Computed values

According to r2SCAN+rVV10, SnGeTe2 [R-3m] has a mean atomic volume of 30.2 Å³ per atom. At the r2SCAN level, Sc2AlN3 [Pmn2_1] (spin-restricted) shows a mean atomic volume of 11.1 Å³ per atom. According to r2SCAN+rVV10, GeWTe3 [P4/nmm] has a mean atomic volume of 26.2 Å³ per atom. According to r2SCAN, V2CrNi [P4_2/mmc] has a mean atomic volume of 12.4 Å³ per atom.